Formula	Space group	Case	Functional	Remark	Result
FeYGe2	R-3m, #166	neutral Y vacancy, 32 atoms per supercell	optB86b-vdW	not the ground state; doubtful	total spin magnetic moment of the cell 11.42 μB
beta-niobium subcarbide	P-31m, #162	Mn substituting for Nb, 1 out of 18	HSE06	-	density of states N(E) averaged over approximately EF ± 0.4 eV 0.348 states/eV per atom; spin polarization near EF 0.98 %; total spin magnetic moment of the cell 2.319 μB; maximum local spin moment 3.611 μB
Ga2Ni4YLa	P-6m2, #187	neutral La-on-Ni antisite (next to 3 Ga, 1 La, 3 Ni and 3 Y), 32-site supercell, all Δμ = 0 relative to the elemental phases	TM	doubtful: it includes the strain energy of another functional's geometry	formation energy 2.1 eV
In3Ga5P7As	Pmm2	Pb substituting for Ga (site 4 of 5), 1 in 10	rev-vdW-DF2	doubtful: it includes the strain energy of another functional's geometry	substitution energy E_sub 1.8 eV
MoO2Cl2	Cc	-	HISS	-	calculated widest band gap in the vicinity of the Fermi level 3.557 eV; calculated E_gap (HOMO-LUMO) 3.557 eV
ordered HgSe0.125Te0.875	P-42m, #111	Bi substituting for Te (site 2 of 4), 1 out of 14	SCAN+rVV10	-	substitution energy E_sub 0.9 eV
InSb (indium(III) antimonide)	-	Ge substituting for In, 1 out of 16	PBEsol	-	calculated E_gap (HOMO-LUMO) 0.000 eV
Au5Ni4	I4/mmm	-	SevenNet-0 (machine-learned potential)	doubtful: it relaxed to a cell whose proportions differ from the given one's by over 8%	bulk modulus B 153 GPa